PBE gives rhombohedral BiI3 a ΔH_f of -0.48 eV/atom. In experiments on it, the formation enthalpy is -150 kJ/mol (298 K).